Calculated properties

According to r2SCAN+D3(BJ), Sc₂Si₄O₁₁ (P1̄) has a heat of formation of -3.2 eV/atom. According to r²SCAN, PbCdAu₆ (Pmm2) has a lowest optical phonon frequency at Γ (imaginary shown as negative) of 10.09 1/cm. At the PBEsol+SOC level, MnAl3 (P42/mnm) (+1.6% biaxial strain in the (001) plane, other dimensions held) shows a magnetic moment per atom of 0.2 μB per atom. At the PET-OMat-S (machine-learned potential) level, Al₆BSb₇ (R3m) shows a VRH shear modulus G of 28.73 GPa, an E_Hill of 72.75 GPa, a c11 of 91.85 GPa, a c12 of 32.70 GPa, a c13 of 27.71 GPa and a c33 of 107.1 GPa. According to HSE06+D3, C₂H₁₂F₆N₆Ti (C2/m) (+2.4% biaxial strain parallel to (001)) has a lattice parameter a of 13.14 Å, a lattice parameter b of 7.515 Å, a lattice parameter c of 5.967 Å, a ρ_calc of 1.771 g/cm³, an average nearest-neighbor distance of 1.258 Å and a smallest first-neighbour distance of titanium of 1.874 Å. According to r2SCAN+D3(BJ), In3GaTeSe3 (R3m) (-2.4% uniaxial strain along [11-20], other dimensions held) has a strain energy Es of 4.147 meV atom⁻¹ and a σ_uniaxial (tensile > 0) of -1.847 GPa. At the MACE-MPA-0 (machine-learned potential) level, Ir3Si2 (P-3m1) (+1% biaxial strain in the (0001) plane) shows a volume per atom of 15 A^3/atom. According to GGA-PBEsol, ZnAgZr (P6̄2m) has a heat of formation of -0.1 eV/atom. According to EAM (force field), Co8NiAg (P3m1) (+2% biaxial strain in the (11-20) plane) has a volume per atom of 12 A^3/atom. At the PET-OMAD-S+D3(BJ) (machine-learned potential) level, InGa7Te2Se6 (P3m1) (at 2 GPa) shows a volume per atom of 23 A^3/atom. At the PET-OMAD-S (machine-learned potential) level, CdMg2S2Se (R3m) shows a heat of formation of -1.1 eV/atom. According to HSE12, MgAs2O6 (P-31m) has a computed minimum direct energy gap of 6.063 eV. At the r²SCAN level, Ta2W3 (R-3m) (-4.5% uniaxial strain along [0001], other dimensions held) shows an average nearest-neighbor distance of 2.651 Å, a smallest first-neighbour distance of tantalum of 2.657 Å and a longest center-to-vertex distance in the Ta coordination polyhedron of 2.782 Å. At the r²SCAN level, CdBaAsF (P4/nmm) (+1.5% [001] uniaxial strain, lateral dimensions fixed) shows an electron effective mass m* of 0.26 m_e. According to GGA-PBEsol, Sn8GePb7 (P-4) (-2.4% biaxial strain in the (110) plane) has a volume per atom of 36 A^3/atom. At the GGA-PBEsol level, GeCoSi (Pnma) shows a computed electronic band gap of 0.0 eV.